Calculated properties

formula  space group  case  functional  result  lab value
Ca1 Hf1 O6 Te1  P312  -  r²SCAN  total magnetic moment per atom 0.00 μB/atom  -
As1 S3 Sb1  Pnma  substitutional Ni impurity at the Sb site (Ni_Sb)  the study of a defect (r2SCAN+rVV10, against HSE06's band edges)  formation energy of the defect with the Fermi level at mid-gap, under growth conditions that favour it 0.80 eV  -
In6 La5 Sc1  Immm  -  r²SCAN  average vacancy-set energy 0.92 eV  -
Sr2HfO4  P42/ncm  Rb on Sr's site  r2SCAN, against HSE06's band edges  acceptor ionization energy 1.22 eV; ionization energy of the deepest defect level, measured from the nearer band edge 1.22 eV; defect luminescence band maximum 2.78 eV; classical capture barrier height in the configuration coordinate diagram 1.36 eV  -
ordered In0.75Al0.25P  P-43m  Ca interstitial (Ca_i)  the study of a defect (r2SCAN, against HSE06's band edges)  formation energy of the defect with the Fermi level at mid-gap, under growth conditions that favour it 2.56 eV; interstitial formation energy at mid-gap (elemental reference) 0.18 eV  -
γ-CuBr  -  -  r²SCAN  D_calc 5.27 g/cm³; energy relative to competing phases 48 meV per atom; cohesive energy Ec 2.94 eV atom⁻¹  density 5 g/cm³, cohesive energy 2.9 eV per atom
Ag8Rh7SbS16  Cm  -  r2SCANh  total magnetic moment per atom 0.00 μB/atom  -
Be2 S3 Zn1  Fdd2  -  r²SCAN  average volume per atom 16.0 Å³/atom  -